Q: What does DFT (r2SCAN) give for PbHfO4 [Cmmm, orthorhombic]?
A: The calculated band gap is 1.46 eV.

Q: What does hybrid DFT (HSE06) give for RuC [F-43m, cubic]?
A: The calculated band gap is 1.27 eV.

Q: What does r2SCAN+U give for Cs2Ni2W3O12 [C2/c, monoclinic]?
A: The calculated band gap is 4.19 eV.

Q: What does DFT (r2SCAN) give for Sr4Al2Ir2SbAsO6 [P4mm]?
A: The calculated band gap is 0.00 eV.